| compound | symmetry | case | functional | result | lab value |
|---|---|---|---|---|---|
| Cd9Cs8Mg3S12Te4 | Pc, monoclinic | - | r2SCAN+rVV10 | net magnetic moment 0.00 μB per atom | - |
| CuK3Si3Sn | Pmn2_1, orthorhombic | - | r²SCAN | bulk modulus 21 GPa | - |
| O3Rb2Sn2 | R-3m, rhombohedral | (01-15) facet | r²SCAN | surface energy 0.43 J/m² | - |
| AsMoTe2 | P-3m1, trigonal | - | optB86b-vdW | net magnetic moment 0.00 μB per atom | - |
| Ni2Si | P-3m1 | (01-11) surface, no spin | r²SCAN | work function 4.98 eV | Ni2Si (Pnma): work function 4.9 eV |
| Gd3H8Lu4O8Sc | P1, triclinic | - | HSE | calculated band gap 4.60 eV | - |
| Na6O12SbSr4Ta | F222, orthorhombic | - | r²SCAN | net magnetic moment 0.00 μB per atom | - |
| NiPd3Sc4 | Im-3m, cubic | - | r²SCAN | shear modulus 43 GPa; Young's modulus 115 GPa | - |
| BNiW | P-62m, hexagonal | - | r²SCAN | formation energy -0.28 eV per atom | - |
| Ga2Ni7O10 | P1, triclinic | ion: Cu, by: interstitial, directions: 1 | a search for hops corrected in HSE06 (with a learned potential, which alone relaxed some or all structures) | migration barrier for interstitial Cu along the easiest path, by HSE06 4.13 eV | - |
| Fe5Ge4 | I4/m, tetragonal | - | r²SCAN | largest atomic moment 2.86 μB; magnetisation 0.98 T; size of the spin polarisation at Fermi level 5 %; lead of parallel spins over the best other order 7 meV per magnetic atom | - |
| Ge3Sc4Ta | I4/mcm, tetragonal | - | GGA-PBEsol | mean energy of a set of vacancies 1.92 eV | - |